Simulation summary

CaO3 in Aea2, no. 41 by r2SCAN+D3(BJ)-ATM => mean electronic relative permittivity 3.021, long-wavelength refractive index (mean over directions) 1.738
ordered BeS0.5Se0.5 in I-42d, no. 122, at a pressure of 16 GPa by PBEsol+D3(BJ)-ATM => mean electronic relative permittivity 6.039, long-wavelength refractive index (mean over directions) 2.458, birefringence (extraordinary less ordinary index) 0.001
InSnI2Br in Cm, no. 8 by PBEsol (remark: doubtful) => mean electronic relative permittivity 7.862, long-wavelength refractive index (mean over directions) 2.804
FrRbNa2OBr2 in I4mm, no. 107 by r2SCAN => mean electronic relative permittivity 2.915, long-wavelength refractive index (mean over directions) 1.707
Li2MgGeS4 in I-4, no. 82 by r2SCAN => mean electronic relative permittivity 4.110, long-wavelength refractive index (mean over directions) 2.027, birefringence (extraordinary less ordinary index) 0.047
MgBe2Se2S in Cc, no. 9 by PBEsol => mean electronic relative permittivity 5.487, long-wavelength refractive index (mean over directions) 2.342
CaAuO2 in C2/m, no. 12 by PBEsol => mean electronic relative permittivity 7.962, long-wavelength refractive index (mean over directions) 2.822
H4PbNCl3 in R3, no. 146 by LDA (remark: doubtful) => mean electronic relative permittivity 3.654, long-wavelength refractive index (mean over directions) 1.911, birefringence (extraordinary less ordinary index) 0.101
rhombohedral Al4C3 in R-3m by r2SCAN+D3(BJ)-ATM => mean electronic relative permittivity 7.238, long-wavelength refractive index (mean over directions) 2.690, birefringence (extraordinary less ordinary index) 0.201 [measured: refractive index 2.7 (at 589 nm, single value)]
SrSnS3 in Pnma, no. 62, in the unit cell of CaSnS3 by PBEsol (remark: doubtful) => mean electronic relative permittivity 9.462, long-wavelength refractive index (mean over directions) 3.076
Cs2SeF2Br2Cl2 in Fmmm, no. 69 by r2SCAN+D3(BJ)-ATM => mean electronic relative permittivity 3.251, long-wavelength refractive index (mean over directions) 1.803
germanium diselenide in Fdd2, no. 43 by PBEsol => mean electronic relative permittivity 8.150, long-wavelength refractive index (mean over directions) 2.855 [measured: GeSe2 (phase not stated): refractive index 2.83 (at 589 nm, middle principal value)]
Sc2SrSnO6 in R3 by LDA => mean electronic relative permittivity 4.486, long-wavelength refractive index (mean over directions) 2.118, birefringence (extraordinary less ordinary index) -0.075
Mg2HfGe3O10 in Cm, no. 8 by PBEsol => mean electronic relative permittivity 3.903, long-wavelength refractive index (mean over directions) 1.976
In2LuAlSe2S4 in P1 by r2SCAN => mean electronic relative permittivity 7.628, long-wavelength refractive index (mean over directions) 2.762
indium sulfide in C2/m, no. 12, under biaxial strain of +2% in the (001) plane by r2SCAN+D3(BJ) => mean electronic relative permittivity 7.029, long-wavelength refractive index (mean over directions) 2.651 [measured: In2S3 (γ, P-3m1): refractive index 2.84 (300 K, Sb-doped); unstrained In2S3 (I41/amd): electronic permittivity 6.5]